Simulation summary

GGA-PBE predicts that monoclinic AlGaInN3 in Cc (+1.6% uniaxial strain along [010]) has a longest distance from Ga to its first shell of neighbours of 1.985 Å and a mean transverse strain of -0.406 %.
r2SCAN+D3(BJ)-ATM gives orthorhombic In3GaAs3Bi in Amm2 a volume of 29.0 Å³/atom.